DFT results

[MS0] tetragonal CoFe7N2 in I4/mmm, tetragonal: density of states within about 0.2 eV of the Fermi level = 0.515 states/eV per atom, spin polarisation near the Fermi level = -54.78 %, largest spin moment on one atom = 3.098 μB
[OFR2] monoclinic NaO3 in P21, monoclinic, +1% strain applied along the [001] axis: density of states within about 0.2 eV of the Fermi level = 1.145 states/eV per atom
[r2SCAN+D3(BJ)] hcp Zn, unrelaxed symmetry: Cmcm: density of states within about 0.2 eV of the Fermi level = 0.168 states/eV per atom, mean Fermi velocity = 15.32 10⁵ m/s, Drude plasma energy (mean over directions) = 9.379 eV, Drude plasma energy (in the basal plane) = 8.594 eV, Drude plasma energy (along c) = 10.78 eV, resistivity times mean free path, ρλ (mean over directions) = 9.154 10⁻¹⁶ Ω m² [observed: plasma energy = 10 eV]
[MS2] tetragonal PtMoW2 in P4/mmm, tetragonal: density of states within about 0.2 eV of the Fermi level = 0.777 states/eV per atom
[HSE06] rhombohedral TaPbF6 in R-3, rhombohedral: density of states within about 0.2 eV of the Fermi level = 0.455 states/eV per atom
[r2SCAN] orthorhombic TaTiSi2 in Immm, orthorhombic: density of states within about 0.2 eV of the Fermi level = 0.421 states/eV per atom, mean Fermi velocity = 6.013 10⁵ m/s, Drude plasma energy (mean over directions) = 5.520 eV, resistivity times mean free path, ρλ (mean over directions) = 11.61 10⁻¹⁶ Ω m²
[LDA] trigonal NbZrCSi in P-3m1, trigonal: density of states within about 0.2 eV of the Fermi level = 0.385 states/eV per atom
[MS-B86bl] tetragonal Au4Ag4Ge in I4/mmm, tetragonal (remark: doubtful): density of states within about 0.2 eV of the Fermi level = 0.256 states/eV per atom
[PBEsol] tetragonal Cu2HfSc in I4/mmm, tetragonal: density of states within about 0.2 eV of the Fermi level = 1.155 states/eV per atom, mean Fermi velocity = 2.693 10⁵ m/s, shear modulus (Hill average) = 39.45 GPa, Young's modulus (Hill average) = 106.7 GPa, Drude plasma energy (mean over directions) = 4.368 eV, resistivity times mean free path, ρλ (mean over directions) = 9.412 10⁻¹⁶ Ω m²
[HSE06] NiAs-type TiSe in P63/mmc, +2% biaxial strain in the (11-20) plane: density of states within about 0.2 eV of the Fermi level = 0.299 states/eV per atom, energy relative to the unstrained cell = 8.761 meV/atom, mean in-plane stress, positive in tension = 4.734 GPa
[HSE06] hexagonal AlPt3 in P-6m2, hexagonal, in the Au3Al lattice: density of states within about 0.2 eV of the Fermi level = 0.397 states/eV per atom
[HSE06] tetragonal VGe2W3 in P4/mmm, tetragonal: density of states within about 0.2 eV of the Fermi level = 0.408 states/eV per atom
[PBEsol] Ca2P in Pnnm, on the lattice of Sr2P: density of states within about 0.2 eV of the Fermi level = 0.920 states/eV per atom, Drude plasma energy (mean over directions) = 2.301 eV, resistivity times mean free path, ρλ (mean over directions) = 26.32 10⁻¹⁶ Ω m²
[vdW-DF2] Sc4AsSe3 in Cmmm: density of states within about 0.2 eV of the Fermi level = 0.637 states/eV per atom, shear modulus (Hill average) = 40.51 GPa, Young's modulus (Hill average) = 101.8 GPa, Poisson's ratio (Hill average) = 0.257, longitudinal speed of sound in a polycrystal = 5.197 km/s, transverse speed of sound in a polycrystal = 2.973 km/s
[HSE06] tetragonal Cu3Nb in P4/nmm, tetragonal (remark: doubtful): density of states within about 0.2 eV of the Fermi level = 0.340 states/eV per atom
[HSE06] orthorhombic Ni5Sc in Cmmm, orthorhombic: density of states within about 0.2 eV of the Fermi level = 0.260 states/eV per atom, spin polarisation near the Fermi level = -25.10 %, largest spin moment on one atom = 0.894 μB
[PBEsol] orthorhombic Pt5Rh in Cmmm, orthorhombic, (010) plane strained biaxially by +1.5%: density of states within about 0.2 eV of the Fermi level = 1.852 states/eV per atom, energy relative to the unstrained cell = 6.246 meV/atom, mean in-plane stress, positive in tension = 4.253 GPa
[r2SCAN] tetragonal AlMg2Y3 in P4/mmm, tetragonal: density of states within about 0.2 eV of the Fermi level = 0.839 states/eV per atom, Drude plasma energy (mean over directions) = 3.050 eV, Drude plasma energy (in the basal plane) = 3.136 eV, Drude plasma energy (along c) = 2.869 eV, resistivity times mean free path, ρλ (mean over directions) = 18.63 10⁻¹⁶ Ω m², resistivity times mean free path, ρλ (in the basal plane) = 16.75 10⁻¹⁶ Ω m²
[r2SCAN] nisbite (NiSb2): density of states within about 0.2 eV of the Fermi level = 0.418 states/eV per atom, shear modulus (Hill average) = 49.44 GPa, Young's modulus (Hill average) = 126.6 GPa, Poisson's ratio (Hill average) = 0.281, longitudinal speed of sound in a polycrystal = 4.523 km/s, transverse speed of sound in a polycrystal = 2.498 km/s
[LAK] rutile VO2 in P42/mnm, tetragonal: density of states within about 0.2 eV of the Fermi level = 0.430 states/eV per atom, spin polarisation near the Fermi level = 100 %, largest spin moment on one atom = 1.122 μB
[optB86b-vdW] tetragonal WHf5 in P4/mmm, tetragonal: density of states within about 0.2 eV of the Fermi level = 1.484 states/eV per atom
[rVV10] trigonal Hf3S3Se2Te in P3m1, trigonal, (0001) plane strained biaxially by +2.25%: density of states within about 0.2 eV of the Fermi level = 0.184 states/eV per atom, energy relative to the unstrained cell = 9.885 meV/atom, mean in-plane stress, positive in tension = 2.769 GPa
[TM] Nb2InC in R-3m, on the lattice of Zr2InC: density of states within about 0.2 eV of the Fermi level = 0.640 states/eV per atom, mean Fermi velocity = 3.656 10⁵ m/s
[HSE03] tetragonal Au2VNb in P4/mmm, tetragonal, (110) plane strained biaxially by -1.5%: density of states within about 0.2 eV of the Fermi level = 0.680 states/eV per atom, mean Fermi velocity = 4.113 10⁵ m/s, energy relative to the unstrained cell = 2.915 meV/atom, mean in-plane stress, positive in tension = -3.524 GPa